Compound, Symmetry, Case, Method, Remark, Result
cubic W, Pm-3n, Sn impurity, RPBE on r2SCAN geometries, the same calculation in r2SCAN missed its lab check on differences between solutes, "activation energy for vacancy-mediated diffusion at equilibrium, referenced to the most stable site 5.85 eV"
tetragonal Al3Ti, I4/mmm, "free-standing [100] NW (diameter 1.29 nm), D022 structure, 32 atoms per repeat, as Al24Ti8", PBEsol on rescaled r2SCAN geometries, -, "g(E_F), electronic density of states per atom at the Fermi level 0.707 states/(eV atom)"